{"formula": "the reaction CO2* → CO* + O* on Al-terminated Al3Ti(110)", "xc": "RPBE//rev-vdW-DF2", "remark": "not checked against measurements", "ΔE of reaction with adsorbates at infinite separation [eV]": -1.48}
{"formula": "amorphous HfO2 with 6.7 OH per nm²", "case": "reaction Hf(NMe2)4 → HfC8H24N4(H)* (in which the surface's O-H bond parts, with what it took from the surface in brackets; Hf(NMe2)4 = tetrakis(dimethylamido)hafnium) at a full inhibitor layer of CF3COOH (bound by CF3COOH + OH* → C2O2F3* + H2O; 4.2 per nm²), less one molecule per cell,, 1.19 nm² cell", "xc": "ωB97M-V//r2SCAN+rVV10", "remark": "not checked against measurements; one patch of a glass that a learned potential made", "reaction energy to the adsorbed products, relative to the separated reactants [eV]": -1.35}
{"formula": "H2* cracking to 2 atomic H* on a NiSi(111) slab with an Ni/Si mixed termination", "xc": "r2SCAN+rVV10//rev-vdW-DF2", "remark": "not checked against measurements", "ΔE of reaction with adsorbates at infinite separation [eV]": -1.43}
{"formula": "the reaction CH3N(CH)CH3* → CH3N(C)CH3* + H* on W(110)", "xc": "r2SCAN+rVV10//rev-vdW-DF2", "remark": "not checked against measurements", "ΔE of reaction with adsorbates at infinite separation [eV]": -0.70}
{"formula": "pristine (-111) facet of monoclinic-phase ZrO2", "case": "etch step F2(g) → F (on 1 O and 1 Zr) + F (on 1 Zr) (F2 breaking its F-F bond), periodic slab with a lateral area of 1.33 nm²", "xc": "HSE06-D3(BJ)//r2SCAN+rVV10", "remark": "not checked against measurements", "reaction energy from separated reactants to product [eV]": -2.31}
{"formula": "reaction MoCl* → Mo* + Cl* on Mo/Si-terminated tetragonal MoSi2(110)", "xc": "optB88-vdW//rev-vdW-DF2", "remark": "this method puts whole depositions too far uphill", "ΔE of reaction with adsorbates at infinite separation [eV]": 0.68}
{"formula": "Cl-transfer step from adsorbed Al(CH3)Cl to the Rh(211) surface, Al(CH3)Cl* → Al(CH3)* + Cl*", "xc": "r2SCAN+rVV10//rev-vdW-DF2", "remark": "this method puts whole depositions too far uphill; the slab's lower magnetic state isn't used", "ΔE of reaction with adsorbates at infinite separation [eV]": -0.49}
{"formula": "reaction tmeda* → CH3N(CH2)CH2CH2N(CH3)CH3* + H* on Co/Si-terminated CoSi(100)", "case": "tmeda: tetramethylethylenediamine", "xc": "RPBE//rev-vdW-DF2", "remark": "not checked against measurements", "ΔE of reaction with adsorbates at infinite separation [eV]": 0.29}